- O₂ molecule at an interstitial site in amorphous InGaZnO with an In:Ga:Zn ratio of 3:1:2, mean over sites beside voids: DFT-HSE06 (remark: a learned potential made the glass; not checked against measurements, and a related check on crystals missed) effective correlation energy U_eff 0.14 eV
- aqueous-phase reaction of In(OH)₂(NHInCl₂(H₂O))(H₂O) with HCl to give In(OH)₂(NH₂)(H₂O) and InCl₃(H₂O), undissociated molecules at 1 mol/L in pure water, no explicit solvent: ωB97M-V/C-PCM//B3LYP-D4 (remark: checked against only a few measurements) Δ_rG(25 °C) -67.7 kJ mol⁻¹
- WS₂, lattice S atom given an initial recoil energy, 2H polytype, bonded to 3 W, 150-atom cell at 0 K, at r2SCAN+rVV10's lattice, kicked along [-1 0.24 0.76 0.03], 38° from pointing at a bonded neighbour, on a line that passes 0.9 Å from the S atom 3.0 Å ahead: r2SCAN molecular dynamics highest kinetic energy reached by any atom except the primary knock-on atom after a recoil of 20.6 eV 2.7 eV
- SiF4 adsorbed on Si-terminated TaSi2(10-12) precovered with 3.9 Cl per nm², 1.53 nm² cell: rev-vdW-DF2 total net Bader charge summed over the adsorbate atoms -0.05 e, change in work function due to adsorption -0.02 eV, top harmonic vibrational frequency of the adsorbed species 981 cm^-1
- reaction Ru(EtCp)2* → Ru(cyclo[C(CHCH3)CHCHCHCH])(EtCp)* + H* on Al-terminated RuAl(100) precovered with 13.6 H per nm², 1.61 nm² cell: r2SCAN+rVV10//rev-vdW-DF2 (remark: the same calculation in rev-vdW-DF2 missed its lab check on clean surfaces' barriers; any barrier to entering the layer is left out) apparent activation energy relative to the gas-phase reactant -0.18 eV
- dissociation of adsorbed SiH₃N(CH₃)₂ into adsorbed N(CH₃)₂ and SiH₃ on the Si-terminated (112) surface of tetragonal WSi₂ carrying 14.5 F atoms per nm², 1.24 nm² cell: harmonic transition-state theory on optB88-vdW//rev-vdW-DF2 (remark: the same calculation in rev-vdW-DF2 missed its lab check on clean surfaces' barriers; the surface itself rearranges; the layer rearranges into a higher form than its reference, and a lower one may exist; the layer has a lower arrangement that the search missed; the barrier may be too high, as the path starts above the reactants' lowest state; may include a further rebuilding of the surface; may be too fast, as any rise to the separated fragments isn't counted) log10 k_fwd (s⁻¹) at 200 °C -15.0, log10 k_fwd (s⁻¹) at 300 °C -10.0, log10 k_fwd (s⁻¹) at 400 °C -6.5
- HfSiO₄ [I4₁/amd], P–N defect pair (P_{Si}–N_{O}), charge -1, spin 1/2, about C1 symmetry, nucleus: O with 1 Si at 1.61 Å and 2 Hf at 2.18 to 2.19 Å, 2.19 Å from the atom with the most spin, the higher in isotropic coupling's size of 2 such: PBEsol on HSE06 geometries (remark: this charge is never the stable one; not a gapped ground state in this method; the sign means little, as η is near 1) electric quadrupole interaction constant eQV_zz/h of O-17 -2.47 MHz
- Al diffusion along the Σ5 (210)[001] symmetric tilt grain boundary in fcc Rh: RPBE (remark: the same calculation in r2SCAN missed its lab check) migration barrier of the Al_Rh–V_Rh complex in the [001] direction 1.19 eV, migration barrier of the Al_Rh–V_Rh complex in the [12̄0] direction 1.42 eV, E_m of the Al interstitial/interstitialcy along [001] 1.12 eV, E_m of the Al interstitial/interstitialcy along [12̄0] 1.60 eV
- diamond-cubic Ge, substitutional Ag atom, at the measured lattice, charge -2, spin 1/2, about Cs symmetry: DFT-HSE06 (remark: probably depends on the cell's size; sensitive to the k-mesh) summed spin population Σρ(Ag) 0.14 electrons, summed spin population Σρ(Ge) 0.86 electrons
- hydroxylated hexagonal La2O3(0001), with 10.0 OH per nm², surface O atom (bonded to H and 2 La; donating an H bond to O; 0.1 Å above the adsorbate-free surface's top heavy atom) beside the adsorbed product of the step O-Zr(NEtMe)3* + H2O → O-Zr(NEtMe)2(OH)* + HNEtMe (earlier: Zr(NEtMe)4 binds at O-H and loses NEtMe as HNEtMe), coverage 0.83 per nm²: PBEsol ΔSCF on r2SCAN+rVV10 geometries (remark: its lab check passed, but had no case like this; one of several forms of this termination; the surface is metastable, as it has a lower form; the substrate's O line converged slowly; the product may have lower forms; a little less sure, as it converged slowly) O 1s chemical shift referenced to the substrate's own O 1s line 1.20 eV
- Si2CN4 [Aea2], Ca on Si's site: DD-RSH-CAM nearest-neighbour Ca–N distance, charge state -1 2.24 Å, Ca displacement from the ideal lattice site, charge state -1 0.97 Å, nearest-neighbour Ca–N distance, charge state -2 2.23 Å, Ca displacement from the ideal lattice site, charge state -2 0.73 Å
- Pd [Fm-3m], interstitial Br, most stable site, Br next to 6 Pd, Br taken from Br2 gas: PBEsol on rescaled r2SCAN geometries (remark: not checked against measurements; run without spin, though r2SCAN would give the crystal moments; the small cell strains the interstitial, raising its energy) dissolution energy neglecting zero-point vibrations 4.19 eV, ZPE-corrected solution energy (ZPE from r2SCAN) 4.23 eV
- Cl transfer from adsorbed SiCl₃CH₃ to the Ni/Si-terminated NiSi(010) surface (unit cell with b < a < c) to give SiCl₂CH₃* and Cl*: harmonic transition-state theory on RPBE//rev-vdW-DF2 log10(k_rev/s⁻¹) at 300 °C, per site at unit coverages -4.1, log10 of the reactive sticking coefficient at 300 °C -17.6
- hydroxylated monoclinic ZrO₂(1̄11) surface (4.5 bridging OH/nm²), N atom (bonded to 2 C and Hf, and to Zr of the surface; one of 2 alike) of intact adsorbed Hf(NEtMe)4, coverage 0.75 per nm²: HSE06 ΔSCF on r2SCAN+rVV10 geometries (remark: not checked against measurements; at best metastable, as a reacted form is lower; a bond of the surface opens) N 1s BE shift with respect to N attached to 2 C and one Hf in gas-phase tetrakis(ethylmethylamino)hafnium -0.60 eV
- alpha-Al₂O₃ [R3̄c], Cu–Ga defect pair (Cuᵢ–Ga_{Al}), charge +3, spin 1, about C1 symmetry, nucleus: Ga with 6 O at 1.85 to 2.20 Å, part of the defect, 3.78 Å from the atom with the most spin: r2SCAN on HSE06 geometries e²qQ/h for ⁶⁹Ga 17.1 MHz, ∫(ρ↑ − ρ↓) dV over the atom's Voronoi cell 0.002 electrons
- Nb_3 cluster on 1L-MoSe₂, lowest heaped or upright form: r2SCAN+rVV10 (remark: the heaped form may be barely stable, or a saddle) shortest Nb-Nb internuclear distance in the cluster 2.21 Å, d_min to surface Se 2.67 Å, cluster charge by Bader (QTAIM) partitioning 0.81 e, cluster-projected net spin moment, Hirshfeld scheme 0.7 Bohr magnetons, metal–support adhesion energy of the whole cluster, with the free cluster held in its adsorbed shape (positive if bound) 2.47 eV
- O interstitial near the polar-face interfaces of SiO₂ on 4H-SiC, model 3, 0.3 Å into the 4H-SiC from interface 1, the Si face, (0001), of 4H-SiC against SiO2, bonded to 2 Si at charge 0, bonded to 2 Si at charge -2: DFT-HSE06 (remark: one site in one model; its depth differs with its charge; this method missed its lab check) isotropic HFCC (17O) of the atom with the largest spin population, charge state -1 -44.0 MHz
- t-phase HfO₂ (P42/nmc) anion-doped with Se on 1.56% of the anion sublattice, stress-free, Hf32O63Se cell: r2SCAN+rVV10 (remark: not checked against measurements; the tetragonal cell is distorted, and is tetragonal only on average) shortest pseudocubic lattice parameter 5.085 Å, intermediate pseudocubic lattice constant 5.108 Å, maximum pseudocubic lattice parameter 5.257 Å
- amorphous indium gallium zinc oxide with an atomic ratio of In:Ga:Zn = 1:1:2, H on metal at an O vacancy holding one H (charge -1; with two electrons trapped on metals): DFT-r2SCAN (remark: such values missed their lab check, which had only other elements; a learned potential made the glass; most sites may ionize in a larger cell; some sites include a lasting rearrangement of the glass; most sites are probably less stable than at charge +1) mean magnitude of the nuclear quadrupole coupling constant C_Q of ²H over the 7 sites bonded to 2 Zn 0.052 MHz
- GaP (space group F-43m) doped with Sn to 1.5×10²¹ cm⁻³ (6.25% substitution of Ga), periodic array of neutral dopants, at the undoped r2SCAN lattice, no spin-orbit coupling: HSE06 on r2SCAN geometries (remark: not checked against measurements) band velocity at E_F normalised to the undoped value after correction for band folding by the dopant array 1, retained spectral weight (unfolded band, Fermi surface) 88 %, Sn contribution to the band at the Fermi level 12 %, wavefunction weight of the undoped band on the replaced atom at k_F 3.8 %
- Si3N4 on the polar faces of GaN, Si atom (bonded to 3 N at 1.75 to 1.83 Å and 1 Si at 2.57 Å; 1.3 Å from the defect's centre; 3.3 Å into the amorphous Si3N4 from the interface at the N face (000-1) of GaN) at an N vacancy (charge +1; 4.0 Å into the amorphous Si3N4 from the interface at the N face (000-1) of GaN) in a stack: PBEsol ΔSCF on HSE06 geometries (remark: atoms' shifts narrowly missed their lab check; one small model of the interface; the frozen core made Si's shifts 12% too large in test molecules) Si 2p binding energy shift with respect to the same atom without the defect 0.53 eV, Si 2p binding-energy shift excluding final-state screening, vs. the same atom with no defect 1.02 eV, Si 2p ΔBE, final-state part (with defect minus without, same atom) -0.49 eV
- Br/CoSi₂(111) (Si-Co-Si trilayer termination) at 0.9 Br nm⁻², from the clean surface, 1.10 nm² cell: r2SCAN+rVV10 (remark: from a provisional projection) mean ICOHP of the Br–Co bonds of added Br with 1 Co and 1 Si neighbors -1.16 eV, average Br–Co bond order (ICOBI) for added Br coordinated to 1 Co and 1 Si 0.22, mean Br–Si bond ICOHP for added Br coordinated by 1 Co and 1 Si atoms -4.64 eV, average Br–Si bond order (ICOBI) for added Br coordinated to 1 Co and 1 Si 0.65
- Al₇BN₈ [Cm], B-site Bi, an ordered alloy: DD-RSH-CAM (remark: this charge state isn't settled) nearest-neighbour Bi–N distance, charge state +2 2.08 Å, Bi displacement from the ideal lattice site, charge state +2 0.08 Å, nearest-neighbour Bi–N distance, charge state +1 2.17 Å, Bi displacement from the ideal lattice site, charge state +1 0.11 Å, nearest-neighbour Bi–N distance, charge state 0 2.25 Å, Bi displacement from the ideal lattice site, charge state 0 0.13 Å
- lone S ad-atom on Mo(100): DFT-PBEsol d(ad–Mo), shortest, most stable site 2.45 Å, height above the topmost atom of the clean surface at the most stable adsorption site 1.20 Å, Bader charge at the most stable site -0.95 e, abs(m_s) of the adatom from Hirshfeld partitioning, lowest-energy adsorption site 0.00 Bohr magnetons
- a single Cl adatom on bare TaC(100): transition-state theory on RPBE with r2SCAN+rVV10's prefactor (remark: the same calculation in r2SCAN+rVV10 missed its lab check on barriers) single-path hopping rate in the most favorable direction at 25 °C 3100 s⁻¹, single-path hopping rate in the most favorable direction at 100 °C 190000 s⁻¹, single-path hopping rate in the most favorable direction at 250 °C 2.2e+07 s⁻¹, single-path hopping rate in the most favorable direction at 400 °C 3e+08 s⁻¹
- amorphous oxide of In and Ga in the atomic ratio 1:1, O atom (bonded to 3 In at 2.03 to 2.12 Å), defect-free, quenched sample 5: r2SCAN with semicore states (remark: such values missed their lab check; a learned potential made the glass) nuclear quadrupole coupling constant C_Q of ¹⁷O 5.59 MHz
- cubic In₂O₃, In-site Ru, charge +1, spin 1, on the In site with 6 O at a mean 2.18 Å, about Ci symmetry: DD-PBE0 on HSE06 geometries summed spin population Σρ(In) 0.04 electrons, summed spin population Σρ(O) 0.34 electrons, summed spin population Σρ(Ru) 1.62 electrons
- clean (001) face of HfO₂ in the monoclinic phase, O atom (in C6H15O3Si; bonded to C and Si, and to Hf of the surface; O-C 1.49 Å, O-Si 1.70 Å, O-surface Hf 2.26 Å) of reacted Si(OEt)4 (split into C6H15O3Si (on Hf and O) and C2H5O (on Hf)), coverage 0.95 per nm²: HSE06 ΔSCF on r2SCAN+rVV10 geometries (remark: not checked against measurements; the surface is metastable, as it has a lower form; other products may be lower) binding-energy shift ΔE_b of the O 1s photoelectron line from that of O bound to C and Si in gaseous tetraethyl orthosilicate (TEOS) 1.93 eV
- gaseous PdCp(allyl), name: (allyl)(cyclopentadienyl)palladium: binary-encounter-Bethe (BEB) theory on G0W0 levels//ωB97X-D3(BJ) (remark: not checked against measurements) maximum total ionisation cross section by electron impact 27.9 Å², electron energy at the ionization cross section maximum 72 eV
- Re_3 cluster on the clean Ta-terminated θ-TaN(0001) surface, lowest flat-lying form: DFT-PBEsol shortest Re-Re internuclear distance in the cluster 2.42 Å, d_min to surface Ta 2.48 Å, cluster charge by Bader (QTAIM) partitioning -1.81 e, cluster-projected net spin moment, Hirshfeld scheme 0.0 Bohr magnetons, metal–support adhesion energy of the whole cluster, with the free cluster held in its adsorbed shape (positive if bound) 16.55 eV
- GaN [P63mc], cleavage through a sheet of interstitial H in the (10-10) plane, wurtzite structure, 6.04 H per nm² or 1 per primitive cell of the plane, neutral cell, cut between atomic planes 1.84 Å apart, with Ga and N outermost on both sides: PBEsol on rescaled r2SCAN geometries (remark: not checked against measurements; the guests shear the closed cell, which makes the changes in the works too low) change in unrelaxed cleavage energy per H atom with respect to the pristine crystal -2.97 eV, critical stress σ_c for rigid cleavage, estimated at the r²SCAN peak-stress opening 18.1 GPa, relative change in maximum cleavage stress with respect to the pristine crystal, estimated at the separation where the r²SCAN traction peaks -49.9 %
- a free-standing (111) film of 6 cation layers cut from polar orthorhombic (Pca21) Hf0.5Zr0.5O2, polar axis c, Hf and Zr in alternate planes, with 1 × (OH⁻ added on the positive face and H⁺ added on the negative face), doped with 1 Ge for Hf per 45 Å² cell, dopants in the outermost cation layer at the polarization's negative face: one-shot HSE06 on r2SCAN+rVV10 orbitals and geometries (remark: not checked against measurements; includes a lasting rearrangement of the host) energy of solution of germanium from rutile GeO₂, forming monoclinic HfO₂ 0.464 eV per Ge